{"formula": "Ba2Ca2BiPO", "sg": "I4mm, No. 107", "xc": "r2SCAN+rVV10", "conduction-band effective mass [m_0]": 0.23}